Simulation summary

the reaction CH3C(O)2CHC(CH3)O* + O* → CH3C(O)2CHC(CH2)O* + OH* on Ir(100)
functional: r2SCAN+rVV10//rev-vdW-DF2
remark: the same calculation in rev-vdW-DF2 missed its lab check
transition-state energy relative to the separately adsorbed reactants: 0.98 eV

the reaction CCHCHCHCC* + O* → CCCHCHCC* + OH* on Rh(100)
functional: optB88-vdW//rev-vdW-DF2
remark: the same calculation in rev-vdW-DF2 missed its lab check
transition-state energy relative to the separately adsorbed reactants: 1.55 eV